DFT results

Crystal; Case; Functional; Remark; Result
Si2Cl6 adsorbed on the (111) facet of CoSi2 with Si as the terminating layer; -; rev-vdW-DF2; -; "Cl-Si bond length of the adsorbed species 2.05 Å; Si–Si bond distance in the adsorbate 2.37 Å"
SiH2Cl2 adsorbed on a silicon-terminated C54 TiSi2(111) surface already carrying 3.7 N(CH3)2 per square nanometer; in-plane cell area 1.36 nm²; rev-vdW-DF2; "an adsorbed state may be short-lived; it may split as it lands"; "Cl-Si bond length of the adsorbed species 2.06 Å; longest intra-adsorbate Si-H bond length 1.49 Å"
Si2Cl6 adsorbed on the (110) facet of Mo5Si3 with Si as the terminating layer; -; rev-vdW-DF2; -; "Cl-Si bond length of the adsorbed species 2.05 Å; Si–Si bond distance in the adsorbate 2.35 Å"